DFT results

Within r²SCAN+U, orthorhombic U₂CeO₇ in Imm2 is found to have a maximum local magnetic moment of 0.92 Bohr magnetons and a magnetic energy difference ΔE = E_other − E_FM (lowest-energy other order) of 1 meV per magnetic atom.
Within r²SCAN+rVV10, orthorhombic BaNaAs in Pnma is found to have a lowest optical phonon frequency at Γ of 50 cm-1 and a frequency of the highest optical mode at the Γ point (LO–TO splitting included) of 204 cm-1.